Simulation summary

AgIn₃ in P4/mmm, no. 123 by PBEsol (remark: doubtful) → density of electronic states g(E) within roughly 0.2 eV on either side of the Fermi level 0.350 states/eV per atom
C54-titanium disilicide by SCAN+rVV10 → density of electronic states g(E) within roughly 0.2 eV on either side of the Fermi level 0.346 states/eV per atom
Ti₂VPt in P4/mmm, no. 123 by LDA → density of electronic states g(E) within roughly 0.2 eV on either side of the Fermi level 0.807 states/eV per atom, average band velocity magnitude at EF 3.601 10⁵ m/s
Ti2VBi in P4/mmm by LDA → density of electronic states g(E) within roughly 0.2 eV on either side of the Fermi level 0.855 states/eV per atom, average band velocity magnitude at EF 2.980 10⁵ m/s
Sc2S in P4/nmm by PBEsol → density of electronic states g(E) within roughly 0.2 eV on either side of the Fermi level 0.852 states/eV per atom, free-carrier plasma energy averaged over all directions 2.735 eV, ab-plane unscreened plasma frequency 2.921 eV, Drude plasma energy ħω_p along the c axis 2.315 eV, orientation-averaged ρλ product 20.59 10⁻¹⁶ Ω m², bulk resistivity × MFP, basal plane 18.18 10⁻¹⁶ Ω m²
AuRhTe2 in R-3m by PBEsol → density of electronic states g(E) within roughly 0.2 eV on either side of the Fermi level 0.221 states/eV per atom, average band velocity magnitude at EF 3.956 10⁵ m/s, isotropic shear modulus μ (Hill approximation) 18.43 GPa, aggregate Young's modulus Y (VRH) 51.33 GPa, stiffness matrix element C11 92.39 GPa, stiffness matrix element C12 50.10 GPa
delafossite PdCoO₂ in R3̄m, no. 166, at p = 2.5 GPa by HISS → density of electronic states g(E) within roughly 0.2 eV on either side of the Fermi level 0.067 states/eV per atom
Ba₂Zn in I4/mcm, no. 140 by LDA → density of electronic states g(E) within roughly 0.2 eV on either side of the Fermi level 1.094 states/eV per atom
SrIr₂As₂ in I4/mmm, no. 139 by WC → density of electronic states g(E) within roughly 0.2 eV on either side of the Fermi level 0.427 states/eV per atom
YLaSi₂ in Pmc2₁, no. 26, in the CaLaSi₂ lattice by r2SCAN+SOC → density of electronic states g(E) within roughly 0.2 eV on either side of the Fermi level 0.623 states/eV per atom
Ta₈Al in I4/mmm, no. 139, biaxially strained by +1% in the (001) plane by WC → density of electronic states g(E) within roughly 0.2 eV on either side of the Fermi level 1.079 states/eV per atom
D022 tantalum trialuminide in I4/mmm, no. 139 by rSCAN → density of electronic states g(E) within roughly 0.2 eV on either side of the Fermi level 0.148 states/eV per atom
InGeSb₂ in R3̄m, no. 166, in the InSnSb₂ lattice by AM05 → density of electronic states g(E) within roughly 0.2 eV on either side of the Fermi level 0.607 states/eV per atom, average band velocity magnitude at EF 9.078 10⁵ m/s
TiNbC₂ in P6̄m2, no. 187 by r2SCAN → density of electronic states g(E) within roughly 0.2 eV on either side of the Fermi level 0.269 states/eV per atom, average band velocity magnitude at EF 6.296 10⁵ m/s
Au₂ZnSnTe₄ in I4̄2m, no. 121, in the Ag₂ZnSnTe₄ lattice by PBEsol+D3(BJ) → density of electronic states g(E) within roughly 0.2 eV on either side of the Fermi level 0.221 states/eV per atom
ZnYSn2 in P4/mmm by r2SCAN+SOC → density of electronic states g(E) within roughly 0.2 eV on either side of the Fermi level 0.437 states/eV per atom, average band velocity magnitude at EF 7.272 10⁵ m/s